DFT results

TiN(111), with a full layer of O in the places of the next N, and H on one O in three versus methylated amorphous SiO2 (a model of SiOCH), with 2.8 Si-CH3 and 1.4 OH per nm², initial uptake of bis(ethylcyclopentadienyl)ruthenium after the inhibitor butylphosphonic acid (100 Pa; a full layer wherever it stays), precursor at 10 Pa
functional: transition-state theory on optB88-vdW//r²SCAN+rVV10 (no better than guessing on published processes)
remark: r2SCAN+rVV10 missed its lab check on sticking probabilities; first steps on ideal surfaces, not a film's selectivity; one patch of a glass that a learned potential made; the limits are for a further step that takes 1 s or no time; the slab may have a lower form; this approach missed its lab check on selectivity; uptake on oxidised TiN is rough
lower limit of log10 of the uptake rate on oxidised TiN over that on SiOCH (150 °C): 2.0
upper limit of log10 of the uptake rate on oxidised TiN over that on SiOCH (150 °C): 14.3